{"compound": "isolated niobium in 5-nm-thick HfO2 atop 2.6-nm-thick SiO2", "method": "r2SCAN (Freysoldt)", "binding energy [eV]": 0.000, "memory window [V]": 3.41, "log10 of the retention time in s": 2.38, "log10 of the erase time in s": -3.35}